α-cristobalite SiO2(101) with 4.9 single silanols per nm², surface O atom (bonded to Si, and to W of the adsorbate; 0.4 Å below the adsorbate-free surface's top heavy atom) beside the adsorbed product of the step O-W(NtBu)2(NMe2)* + O3 → O-W(NtBu)2(NMeCH2-OOOH)* (earlier: W(NtBu)2(NMe2)2 binds at O-H and loses NMe2 as HNMe2), coverage 0.61 per nm² | r2SCAN+rVV10 (remark: the product may have lower forms) | O-Si bond distance: 1.61 Å | O–W bond length to the adsorbate: 1.90 Å